Formula	Case	Method	Remark	Result
amorphous InGaZnO4	O atom (bonded to 3 In; 3.44 Å from the defect) at an O vacancy holding one H (charge +1; as H on metal; the missing O was bonded to 3 In and 1 Zn; nearest metals Zn at 1.8 Å, In at 2.1 Å, In at 2.4 Å, In at 2.5 Å and Ga at 3.6 Å)	r²SCAN	such values missed their lab check; a learned potential made the glass	quadrupole coupling C_Q of ¹⁷O 4.97 MHz; field-gradient asymmetry η 0.44
amorphous Ga2O3	O atom (bonded to 3 Ga; 3.62 Å from the defect) at interstitial H (charge -1; as a hydroxyl; nearest metals Ga at 2.4 Å, Ga at 2.4 Å, Ga at 2.8 Å, Ga at 3.0 Å and Ga at 3.3 Å)	LAK on r2SCAN geometries	such values missed their lab check; a learned potential made the glass; metals trap two of the electrons, and in HSE06 such forms are almost never as stable as charge +1; includes a lasting rearrangement of the glass	quadrupole coupling C_Q of ¹⁷O 5.39 MHz
amorphous multicomponent oxide with In, Ga and Zn cations in a mole ratio of 4:2:3	O atom (bonded to 2 In and 1 Ga; 3.14 Å from the defect) at an O vacancy holding one H (charge -1; as H on metal; the missing O was bonded to 1 In, 1 Ga and 2 Zn; nearest metals Zn at 1.6 Å, In at 2.0 Å, In at 2.2 Å, Zn at 2.3 Å and Ga at 3.0 Å)	LAK on r2SCAN geometries	such values missed their lab check; a learned potential made the glass; it may ionize in a larger cell; metals trap two of the electrons, and in HSE06 such forms are almost never as stable as charge +1	quadrupole coupling C_Q of ¹⁷O 5.37 MHz
gallium zinc oxide (amorphous, 1 Ga per 5 Zn)	O atom (bonded to 1 Ga and 3 Zn at 1.81 to 2.06 Å), no defects, quench #1	r2SCAN with semicore states	such values missed their lab check; a learned potential made the glass	quadrupole coupling C_Q of ¹⁷O 3.89 MHz
amorphous multicomponent oxide with In, Ga and Zn cations in a mole ratio of 4:1:1	O atom (bonded to 3 In at 2.06 to 2.19 Å), no defects, quench #4	r²SCAN	such values missed their lab check; a learned potential made the glass	quadrupole coupling C_Q of ¹⁷O 4.99 MHz; field-gradient asymmetry η 0.26
amorphous multicomponent oxide with In, Ga and Zn cations in a mole ratio of 2:3:1	O atom (bonded to 3 In and 1 Zn at 2.01 to 2.27 Å), no defects, quench #1	r2SCAN with semicore states	such values missed their lab check; a learned potential made the glass	quadrupole coupling C_Q of ¹⁷O -1.77 MHz
amorphous multicomponent oxide with In, Ga and Zn cations in a mole ratio of 2:1:3	O atom (bonded to 4 In; 3.77 Å from the defect) at an O vacancy holding one H (charge -1; as H on metal; the missing O was bonded to 2 In and 1 Zn; nearest metals Zn at 1.8 Å, In at 2.1 Å, In at 2.3 Å, In at 3.3 Å and In at 3.4 Å)	r²SCAN	such values missed their lab check; a learned potential made the glass; metals trap two of the electrons, and in HSE06 such forms are almost never as stable as charge +1; includes a lasting rearrangement of the glass; the sign means little, as η is near 1	quadrupole coupling C_Q of ¹⁷O 1.71 MHz; field-gradient asymmetry η 0.97
indium gallium oxide (amorphous, 1 In per 5 Ga)	O atom (bonded to 3 Ga at 1.85 to 1.91 Å), no defects, quench #1	r²SCAN	such values missed their lab check; a learned potential made the glass	quadrupole coupling C_Q of ¹⁷O 5.53 MHz; field-gradient asymmetry η 0.50
amorphous multicomponent oxide with In, Ga and Zn cations in a mole ratio of 1:3:2	O atom (bonded to 2 In, 1 Ga and 1 Zn at 1.83 to 2.32 Å), no defects, quench #3	LAK on r2SCAN geometries	such values missed their lab check; a learned potential made the glass; the sign means little, as η is near 1	quadrupole coupling C_Q of ¹⁷O -3.57 MHz
amorphous In-Ga-Zn oxide (In:Ga:Zn = 1:4:1)	O atom (bonded to 1 In and 2 Ga; 2.40 Å from the defect) at interstitial H (charge -1; as a hydroxyl; nearest metals Ga at 2.4 Å, Ga at 2.4 Å, Ga at 2.5 Å, In at 2.7 Å and In at 2.9 Å)	HSE06 on r2SCAN geometries	such values missed their lab check; a learned potential made the glass; metals trap two of the electrons, and in HSE06 such forms are almost never as stable as charge +1; includes a lasting rearrangement of the glass	quadrupole coupling C_Q of ¹⁷O 6.09 MHz
amorphous multicomponent oxide with In, Ga and Zn cations in a mole ratio of 3:1:2	O atom (bonded to 3 In; 3.82 Å from the defect) at an O vacancy holding one H (charge -1; as H on metal; the missing O was bonded to 2 In and 2 Zn; nearest metals In at 1.3 Å, In at 1.7 Å, In at 2.8 Å, Zn at 3.8 Å and Ga at 3.8 Å)	LAK on r2SCAN geometries	such values missed their lab check; a learned potential made the glass; metals trap two of the electrons, and in HSE06 such forms are almost never as stable as charge +1	quadrupole coupling C_Q of ¹⁷O 4.25 MHz
indium zinc oxide (amorphous, 1 In per 1 Zn)	O atom (of a hydroxyl; neighbours Zn at 2.02 Å (which has 4 O), In at 2.21 Å (6 O), Zn at 2.27 Å (5 O); H at 0.990 Å; 0.99 Å from the defect) at interstitial H (charge +1; as a hydroxyl; nearest metals Zn at 2.4 Å, In at 2.5 Å, Zn at 2.6 Å, In at 2.6 Å and In at 2.7 Å)	r²SCAN	such values missed their lab check; a learned potential made the glass; the sign means little, as η is near 1	quadrupole coupling C_Q of ¹⁷O 4.51 MHz; field-gradient asymmetry η 0.92